First-principles data

atomic hydrogen adsorbed on IrAl(110) exposing both Al and Ir atoms; rev-vdW-DF2; net charge of the adsorbed species by Bader analysis: -0.11 e; ΔΦ_ads at an area of 1.02 nm² per adsorbate: -0.03 eV; largest harmonic frequency of the adsorbed species: 2040 cm^-1